DFT results

With r2SCAN+U, we obtain for Ruddlesden-Popper Sr₂CoO₄ a dip position in the reflection spectrum of 660 nm and a reflectance at the local minimum of the reflection spectrum of 23 %.
Calculations on tetragonal La₂YRh₄Ge₃ in P-4m2, tetragonal with r2SCAN yield a dip position in the reflection spectrum of 720 nm and a reflectance at the local minimum of the reflection spectrum of 42 %.
Calculations on tetragonal Ca₂TaPt₄Ge₃ in P-4m2, tetragonal with r2SCAN yield a dip position in the reflection spectrum of 610 nm and a reflectance at the local minimum of the reflection spectrum of 45 %.
Calculations on KCu4S3 in P4/mmm with r2SCAN yield a dip position in the reflection spectrum of 670 nm and a reflectance at the local minimum of the reflection spectrum of 12 %.
With r2SCAN, we obtain for Ti2RhSn in P4/mmm a dip position in the reflection spectrum of 440 nm and a reflectance at the local minimum of the reflection spectrum of 43 %.
Calculations on cubic Ra₂LaIrO₆ in Fm-3m, cubic with r2SCAN yield a dip position in the reflection spectrum of 420 nm and a reflectance at the local minimum of the reflection spectrum of 9 %.
Calculations on FeIr3Al2 in P4/mmm with r2SCAN yield a dip position in the reflection spectrum of 610 nm and a reflectance at the local minimum of the reflection spectrum of 46 %.
With r2SCAN, we obtain for orthorhombic Sc₅HfCu₆ in Cmmm, orthorhombic a dip position in the reflection spectrum of 460 nm and a reflectance at the local minimum of the reflection spectrum of 30 %.